DFT results

With r2SCAN, we obtain for VNi2Rh6 (No. 12) a magnetic moment of 0.23 μ_B/atom.